Simulation summary

crystal; system; functional; remark; harmonic vibrational frequency (intensity-weighted average) [cm⁻¹]
β-Si3N4(0001) with 6.0 NH2 and 6.0 NH per nm²; "band of the C-C stretch of CH3 bonded to C (mixed with the N-C stretch of CH2 bonded to C and N; Si-N stretch of NH bonded to Hf and Si; the lower in wavenumber of 2 such; 2 modes per cell) at the reacting site after the step N-H* + Hf(NEtMe)4 → N-Hf(NEtMe)3* + HNEtMe, 1.5 nm² cell"; DFT (PBEsol); "such values missed their lab check in r2SCAN+rVV10; the product may have lower forms"; 862